Simulation summary

compound & symmetry & system & functional & remark & result \\
\hline
bond scission of adsorbed CH$_2$CHCH$_2$ that gives CH$_2$CCH$_2$* and H* on copper (111) & - & - & harmonic transition-state theory on r²SCAN+rVV10//rev-vdW-DF2 & the same calculation in rev-vdW-DF2 missed its lab check on barriers & log10 k$_{fwd}$ (s⁻¹) at 200 °C -1.3; log10 k$_{fwd}$ (s⁻¹) at 300 °C 1.2; log10 k$_{fwd}$ (s⁻¹) at 400 °C 3.0; log10 of the backward rate constant in site⁻¹ s⁻¹ at 300 °C and unit coverages 7.6 \\
a-SiO$_2$ surface with OH coverage of 4.1 nm⁻² & - & etch step (*O)SiF3 + CF4(g) → *OCF3 + SiF4(g) (CF4 breaking the last Si-O back bond; once the site has reacted with 2 HF), four-coordinate Si site, Si-F = 1.56/1.57/1.57 Å and Si-O = 1.60 Å in the initial state, 1.60 Å bond dissociates, 1.45 nm² periodic cell & transition-state theory on RPBE//r²SCAN+rVV10 & r2SCAN+rVV10 missed its lab check on barriers; one patch of a glass that a learned potential made; one site of one small amorphous model; the surface is metastable, as it has a lower form & log10 of the reaction rate per free site in s⁻¹ from the gas phase at 1 Torr and 25 °C -52.5; log10 of the reaction rate per free site in s⁻¹ from the gas phase at 1 Torr and 250 °C -29.2; log10 of the reaction rate per free site in s⁻¹ from the gas phase at 1 Torr and 600 °C -16.6 \\
Si(001)-2x1 with a chemisorbed H layer & - & band of the wag of SiH2 bonded to two Si (one mode per cell) at the reacting site before the step H* + H* → H2(g) (with both atoms from the first of two neighbouring top atoms that aren't dimerised (SiH-H and GeH-H); each site atom also has an outer H), 2.4 nm² surface cell & r²SCAN+rVV10 & not checked against measurements; this method's intensities are noisy on Si and Ge, and weak ones by twofold or more & IR band intensity per simulation cell (electric field along the surface normal) 0.2 km/mol \\
gas-phase dissociation InCl(OMe) → In(OMe) + Cl & - & - & B2GP-PLYP-D3(BJ)//ωB97X-D3(BJ) & not checked against measurements & bond dissociation energy D_0 1.91 eV \\
oxygen vacancy near the a-HfO$_2$/a-InGa$_3$Zn$_2$O$_8$ interface & - & 2.6 Å deep in a-InGa$_3$Zn$_2$O$_8$ from interface 2, bonded to 1 Ga, 1 In and 1 Zn, for E$_F$ at the valence band edge of a-InGa$_3$Zn$_2$O$_8$ and O$_2$ molecules as the reservoir & HSE06 & one site in one model; not checked against measurements & formation energy of the defect with charge q = +1 1.61 eV; formation energy of the defect with charge q = 0 3.99 eV \\
bare WC(0001), ending in W & - & reaction aniline → NHPh* + H* (by N-H scission), 0.88 nm² supercell, gas pressure 10 Pa & transition-state theory on rev-vdW-DF2//r²SCAN+rVV10 & this method missed its lab check on sticking probabilities; assumes that the H is carried off & log10 of the net rate per site in s⁻¹ at 150 °C, ignoring competing reactions 4.2; log10 of the net rate per site in s⁻¹ at 250 °C, ignoring competing reactions 4.4; log10 of the net rate per site in s⁻¹ at 350 °C, ignoring competing reactions 4.3; log10 of the net rate per site in s⁻¹ at 450 °C, ignoring competing reactions 4.3 \\
polar Pca2₁ HfO$_2$ containing Mg on 3.12% of cation sites together with compensating O-site vacancies on 1.56% of O sites & - & (001) thin film under -3% biaxial strain, one quasirandom Hf$_{31}$MgO$_{63}$ supercell & r²SCAN+rVV10 & not checked against measurements & lattice parameter a 5.066 angstrom; b-axis length 4.865 angstrom; c-axis lattice parameter 5.158 angstrom \\
short-circuited metal-insulator-metal stack (metal: W(110), insulator: wurtzite AlN(0001)) & - & film: 10 cation layers, single domain, electrodes: BCC W strained to film, interfaces: abrupt & LDA on r²SCAN+rVV10 geometries & the same calculation in r2SCAN+rVV10 missed its lab check; includes any change in the interface's bonding & change in electron Schottky barrier height on polarization reversal (P away from minus toward the electrode) -0.81 eV \\
CoSi$_2$(111) (bare, Si-Co-Si termination) & - & Ta atom (bonded to 5 N) of intact adsorbed Ta(NMe2)5, at a coverage of 0.91/nm² & r²SCAN ΔSCF on r²SCAN+rVV10 geometries & its lab check passed, but had no case like this; its calibration, in a metal, may not carry over; at best metastable, as a reacted form is lower; less sure for a transition metal in a compound & E$_B$(Ta 4f7/2) (E$_F$ = 0, calibrated to one experimental line) 24.89 eV \\
second TS in the Si-O bond-breaking reaction of the SiO$_2$ model cluster SiF$_3$-OSiF$_3$ with OH⁻(aq) & - & 3 further explicit waters, etchant at 1 mol/L, associative path; at this point: Si-O breaks & B3LYP-D4/C-PCM & - & r(Si–O_leaving) 2.678 angstrom; imaginary frequency magnitude 62 cm⁻¹ \\
gas-phase dissociative ionization e⁻ + Mo(iPrCp)2H → Mo(iPrCp)H + iPrCp⁺ (rearranged) + 2 e⁻ & - & - & r²SCAN-D4//ωB97X-D3(BJ) & not checked against measurements; a ground state's spin is unsure & thermodynamic energy threshold E$_{thr}$ at 0 K 11.85 eV \\
polar orthorhombic (Pca21) ZrO2 with Ca on 3.12% of the cation sites and Ta on 6.25% of the cation sites & - & stress-free, one quasi-random Zr29Ta2CaO64 cell & r²SCAN+rVV10 & not checked against measurements & B$_H$ 206 GPa; G$_{VRH}$ 107 GPa \\
CCCCC adsorbed on Ru(10-15) & - & - & rev-vdW-DF2 & this method missed its lab check & ΔE$_{form}$ (ref. CH$_4$(g) and H$_2$(g)) 6.62 eV \\
gas-phase reaction AlHMe2 + H2O → AlMe2(OH) + H2 & - & - & transition-state theory on ωB97M-V//PBE0-D3(BJ) & not checked against measurements; the reactants first form a complex; the barrier from the reactants' complex may be much higher & base-10 logarithm of the per-molecule reaction rate in s⁻¹ at 200 °C and p(co-reactant) = 100 Pa 5.0; base-10 logarithm of the per-molecule reaction rate in s⁻¹ at 300 °C and p(co-reactant) = 100 Pa 4.6; base-10 logarithm of the per-molecule reaction rate in s⁻¹ at 400 °C and p(co-reactant) = 100 Pa 4.3 \\
vapor-phase oxidative addition (OA) step RhCl(PF₃) + N₂H₄ → Rh(NH₂)₂Cl(PF₃) & - & - & transition-state theory with Eckart tunneling on PW6B95-D3(BJ)//ωB97X-D3(BJ) & the same calculation in ωB97M-V missed its lab check on rates; needs a change of spin, so may be far slower; may be far slower at low pressure; a path in another spin may be far faster & log10 k (k in cm³ molecule⁻¹ s⁻¹, 100 °C, triplet path, high-pressure limit) -20.9; log10 k (k in cm³ molecule⁻¹ s⁻¹, 200 °C, triplet path, high-pressure limit) -19.5; log10 k (k in cm³ molecule⁻¹ s⁻¹, 300 °C, triplet path, high-pressure limit) -18.5; log10 k (k in cm³ molecule⁻¹ s⁻¹, 400 °C, triplet path, high-pressure limit) -17.8 \\
a Si dangling bond (backed by one Ge, one O and one Si) near the interface of HfO2/SiO2 on Si0.75Ge0.25(001) strained to Si & - & 0.6 Å into the Si0.75Ge0.25 from interface 1, the upper (001) face of Si0.75Ge0.25 against SiO2, total charge 0, reaction: Si• + HCl → Si-Cl + H & r²SCAN+rVV10 & one path at one site in one model; the released atom ends up bonded, not free; an end point may not be fully relaxed; not checked against measurements & reaction energy from isolated reactants to isolated products 0.42 eV \\
isolated neutral Ga–Ge atom pair & - & ΔE = E$_{pair}$ − ΣE_atom, lowest electronic state identified & scalar-relativistic r²SCAN & not checked against measurements & V(r = 1.2 Å) 39.23 eV; V(r = 1.3 Å) 24.68 eV; V(r = 1.4 Å) 15.35 eV; V(r = 1.5 Å) 9.238 eV; V(r = 1.6 Å) 5.203 eV; V(r = 1.8 Å) 0.812 eV \\
the gas-phase dissociation MgH(NHMe) → MgH + NHMe & - & - & PBE0-D3(BJ)//ωB97X-D3(BJ) & not checked against measurements & bond dissociation energy D_0 2.97 eV \\
amorphous InGaO_x (In/Ga = 1/1) & - & O atom (bonded to 3 In; 2.68 Å from the defect) at an O vacancy holding one H (charge -1; as H on metal; the missing O was bonded to 2 In and 1 Ga; nearest metals In at 1.8 Å, In at 2.1 Å, Ga at 2.1 Å, In at 3.7 Å and Ga at 3.7 Å) & r²SCAN & such values missed their lab check; a learned potential made the glass; metals trap two of the electrons, and in HSE06 such forms are almost never as stable as charge +1 & ¹⁷O quadrupole coupling constant (C_Q) 4.14 MHz; electric-field-gradient (EFG) asymmetry η 0.33 \\
an extra Rb atom in amorphous InGaZnO4 & - & Fermi level at mid-gap & PBEsol on r²SCAN geometries & not checked against measurements; a learned potential made the glass & charge state with the lowest formation energy 1 e \\
a-InGaZnO (In:Ga:Zn = 10:1:1) with one O atom replaced by Cl & - & mean over sites, E$_F$ = E$_{CBM}$, vs. ½Cl$_2$ and ½O$_2$ & HISS & a learned potential made the glass; not checked against measurements; some sites trap no further electrons & formation energy at charge +1 1.77 eV \\
gas-phase reaction CrO$_2$Cl$_2$ + HCOOH → CrO$_2$(HCOO)Cl + HCl & - & - & r²SCAN-D4//ωB97X-D3(BJ) & the same calculation in ωB97M-V missed its lab check on activation energies & H(TS) − H(separated reactants) at 298 K on the singlet (S = 0) surface 43.9 kJ mol⁻¹ \\
4H-SiC & - & H at an interstitial site neighboring a P substitutional on C (H$_\text{i}$–P$_\text{C}$), 4H, charge state +1, S = 1/2, hexagonal C site, approximately Cs symmetry & HSE06 & this charge is never the stable one & total spin population on the C atoms 0.24 electrons; total spin population on the H atoms 0.37 electrons; total spin population on the P atoms 0.10 electrons; total spin population on the Si atoms 0.28 electrons \\
GeO$_2$/Ge(111) stack & - & O atom (bonded to 1 H at 0.97 Å and 1 Ge at 1.73 Å with an angle of 111°; 5.2 Å into the amorphous GeO2 from the interface) in a stack & HSE06 ΔSCF & atoms' shifts narrowly missed their lab check; one small model of the interface & O 1s binding energy shift relative to the average inside the amorphous GeO$_2$ 0.28 eV \\
(0001) surface of fluorinated α-Al$_2$O$_3$, 10.2 F atoms/nm² & - & reaction Al* + 3 F* + 2 Sn(acac)2(g) → Al vacancy + AlF(acac)2(g) + 2 SnF(acac)(g) at a top Al atom (originally bonded to 3 F and 3 O), reconstructed surface, 1.37 nm² cell & r²SCAN+rVV10 & this method missed its lab check on which materials etch; the starting site has a lower form; the surface has many rebuilt forms, and lower ones may exist & overall reaction energy per removed atom 3.16 eV \\
a-InGaZnO (In:Ga:Zn = 1:2:1) & - & O atom (bonded to 3 Ga; 3.82 Å from the defect) at an O vacancy (charge +2; the missing O was bonded to 3 Ga; nearest metals Ga at 2.5 Å, Ga at 2.6 Å, Ga at 2.8 Å, Zn at 3.5 Å and Ga at 3.6 Å) & HSE06 on r²SCAN geometries & such values missed their lab check; a learned potential made the glass; includes a lasting rearrangement of the glass & ¹⁷O quadrupole coupling constant (C_Q) 6.11 MHz \\
product complex of the gas-phase ligand exchange Ta((CH3)3CN)(N(CH3)2)3 + Si2H6 → TaH((CH3)3CN)(N(CH3)2)2 + CH3N(CH3)SiH2SiH3 & - & spin multiplicity 1 & ωB97X-D3(BJ) & - & S$_{rel}$ (298 K, 1 bar, separated reactants as zero) -192.9 J/(mol K); Hirshfeld partial charge summed over the first reactant's atoms 0.10 e \\
bcc W(110)/F/bcc W(110) junction with 7 F atoms per nm² & - & stacking from bottom to top, close-packed rows parallel & r²SCAN & this method missed its lab check; an idealized interface; the parted faces rebuild & work of separation W$_{sep}$ at the weakest plane 3.25 J m⁻² \\
ferroelectric LiTaO3 & R3c & interstitial W & HSE06 & a lower state may be missing; spin-orbit coupling matters here, and is left out; less sure for a partly filled d or f shell; the host's gap is unsure; this method missed its lab check & (+1/0) defect level above the top of the valence band 4.71 eV; donor ionization energy (+1/0) 0.78 eV \\
cubic Al$_2$IrLi & Fm$\bar{3}$m & - & RPBE + Boltzmann transport & the same calculation in r2SCAN missed its lab check & phonon contribution to the electrical resistivity at 295 K 10.4 μΩ·cm; phonon contribution to the electrical resistivity at 373 K 13.5 μΩ·cm; phonon contribution to the electrical resistivity at 673 K 25.1 μΩ·cm \\
a-HfO$_2$ with a surface OH coverage of 6.7 per nm² & - & reaction HCOOH → O2CH* + H* (by O-H scission), 1.19 nm² supercell, gas pressure 10 Pa & transition-state theory on rev-vdW-DF2//r²SCAN+rVV10 & this method missed its lab check on sticking probabilities; one patch of a glass that a learned potential made; other bonds change too; the product can fall back, so it assumes a further step that takes 1 s; the saddle may be that of another motion; with estimated vibrations & log10 of the net rate per site in s⁻¹ at 150 °C, ignoring competing reactions 1.9; log10 of the net rate per site in s⁻¹ at 250 °C, ignoring competing reactions -1.0; log10 of the net rate per site in s⁻¹ at 350 °C, ignoring competing reactions -3.0; log10 of the net rate per site in s⁻¹ at 450 °C, ignoring competing reactions -4.4 \\
bare (0001) face of cobalt & - & reaction Ru(EtCp)2 → C14H17Ru* + H* (by C-H scission; Ru(EtCp)2 = bis(ethylcyclopentadienyl)ruthenium), surface cell area 0.84 nm² & rev-vdW-DF2//r²SCAN+rVV10 & r2SCAN+rVV10 missed its lab check on barriers; a lower, reacted state exists; crowded by its periodic images; the saddle may be that of another motion & activation barrier from the adsorbed state 0.64 eV \\